DFT results

formula, space group, method, energy of formation [eV/atom]
SrCuBi, #129, MS-B86bl, -0.48